DFT results

DFT (PBEsol) run on Ti3GeTe8 (P2) finished: density of states N(E) averaged over approximately E_F ± 0.4 eV = 0.636 states/eV per atom, Voigt–Reuss–Hill shear modulus = 21.95 GPa, isotropic Young's modulus in the Voigt–Reuss–Hill (VRH) scheme = 58.26 GPa, maximum zone-centre vibrational frequency of the computational cell = 262.9 cm⁻¹, Poisson's ratio (Voigt–Reuss–Hill average) = 0.327, longitudinal acoustic velocity (polycrystalline average) = 3.651 km s⁻¹
hybrid DFT (HSE06) run on CdLuAlSe3Te (P1) finished: calculated energy gap = 2.38 eV
DFT (PBEsol) run on GaAlN2 (R3m), under biaxial strain of +3.6% in the (0001) plane, other dimensions fixed finished: ⟨d_NN⟩ = 1.943 Å, distance from gallium to the closest atom in its first coordination shell = 1.968 Å, maximum first-shell bond length around gallium = 1.988 Å
rVV10 run on Ge2PtS6 (C2/m) finished: volumetric mass density = 4.874 g/cc, ⟨d_NN⟩ = 2.413 Å, cell parameter a = 12.73 Å, length of lattice vector b = 3.544 Å, lattice constant c = 8.316 Å, lattice parameter β (conventional cell) = 104.6 degrees